- MoWS₂Te₂, two-dimensional (2D) nanosheet: vdW-DF-cx average electron effective mass 0.45 m_0
- RuGe in No. 194, wurtzite input cell: DFT-PBEsol E_form 0.3 eV atom⁻¹
- GeSi₉ in No. 119, uniaxial strain ε = +1.6% along [100]: DFT-PBE average electron effective mass 0.28 m_0
- Ba2PbZr3O9 in P4/mmm, at 5 GPa: DFT-PBE V/N 15 Å3/atom